Compound; Theory; Remark; Result
Fm-3m Pd(100)/P4mm BaTiO3(100); r2SCAN+rVV10 with HSE06 band edges; this method failed a lab check: a barrier's change between two metals on one substrate; "electron injection barrier 0.489 eV; hole injection barrier 2.80 eV"
Ag(111) on CaWO4(001) (scheelite structure); r2SCAN+rVV10 with HSE06 band edges; -; electron injection barrier 1.09 eV
Mn5Si3 on Ge(001); r2SCAN with HSE06 band edges; -; "electron injection barrier 0.479 eV; hole injection barrier 0.174 eV"
P63/mmc TaS2(0001) on Pnma Ca2Ge(100); r2SCAN+rVV10 with HSE06 band edges; this method failed a lab check: a barrier's change between two metals on one substrate; "electron injection barrier 0.828 eV; hole injection barrier -0.134 eV"
Bi(0001) on KCl(001) (rock salt structure); r2SCAN+rVV10 with HSE06 band edges; -; electron injection barrier 3.14 eV
Cmcm HfTe5(010)/Fd-3m Ge(111); r2SCAN+rVV10 with HSE06 band edges; this method failed a lab check: a barrier's change between two metals on one substrate; "electron injection barrier 0.716 eV; hole injection barrier -0.0455 eV"
TaSi2/GaSb(100) Schottky junction; r2SCAN with HSE06 band edges; "this method failed a lab check: a barrier's change between two contacts on one III–V crystal; this method failed a lab check: a barrier's change between two nitrides or other such compounds on Si or Ge"; "electron injection barrier 0.452 eV; hole injection barrier 0.0857 eV"
Fm-3m Au(111)/P-4m2 CdZnTe2(100) [zincblende (110)]; r2SCAN+rVV10 with HSE06 band edges; this method failed a lab check: a barrier's change between two metals on one substrate; "electron injection barrier 0.868 eV; hole injection barrier 0.661 eV"
Fm-3m VN(100)/Cm AlGa3N4(010) [wurtzite (11-20)]; r2SCAN+rVV10 with HSE06 band edges; this method failed a lab check: a barrier's change between two metals on one substrate; "electron injection barrier 1.37 eV; hole injection barrier 2.36 eV"
P-6m2 ZrTe(11-20)/P42/mnm MgF2(110); r2SCAN+rVV10 with HSE06 band edges; this method failed a lab check: a barrier's change between two metals on one substrate; "electron injection barrier 1.75 eV; hole injection barrier 7.88 eV"
Bi/InGaAs2(001) Schottky junction; r2SCAN with HSE06 band edges; "this method failed a lab check: a barrier's change between two contacts on one III–V crystal; this method failed a lab check: a barrier's change between two nitrides or other such compounds on Si or Ge"; "electron injection barrier -0.0528 eV; hole injection barrier 0.572 eV"
Cmcm ZrSi2(010)/P-3m1 ZrSe2(0001); r2SCAN+rVV10 with HSE06 band edges; this method failed a lab check: a barrier's change between two metals on one substrate; "electron injection barrier 0.122 eV; hole injection barrier 0.724 eV"
Pm-3m TiRu(100)/Pa-3 RuSe2(100); r2SCAN+rVV10 with HSE06 band edges; this method failed a lab check: a barrier's change between two metals on one substrate; "electron injection barrier -0.114 eV; hole injection barrier 1.34 eV"
Cmcm V2B3(111)/P-3m1 SnS2(0001); r2SCAN+rVV10 with HSE06 band edges; this method failed a lab check: a barrier's change between two metals on one substrate; "electron injection barrier 0.665 eV; hole injection barrier 1.62 eV"
P63/mmc Ti2AlN(0001)/Pnna GeAsSe(001); r2SCAN+rVV10 with HSE06 band edges; this method failed a lab check: a barrier's change between two metals on one substrate; "electron injection barrier 1.18 eV; hole injection barrier 1.10 eV"
P-3m1 NiTe2(0001)/Cmcm BaPdS2(010); r2SCAN+rVV10 with HSE06 band edges; this method failed a lab check: a barrier's change between two metals on one substrate; "electron injection barrier 0.433 eV; hole injection barrier 0.769 eV"